DFT results

compound & case & theory & remark & shortest adsorbate–surface C–Hf distance [Å] & shortest adsorbate–surface Al–O distance [Å] & largest Δd(Al-C) on adsorption [Å] & largest Δd(C-H) on adsorption [Å] \\
\hline
AlMe3 adsorbed on fluorinated monoclinic HfO2(001), with 7.6 bridging F per nm² & molecular adsorption, coverage 0.95 nm⁻² & r2SCAN+rVV10 & one of several forms of this termination; the surface is metastable, as it has a lower form & 2.45 & 1.85 & 0.165 & 0.010 \\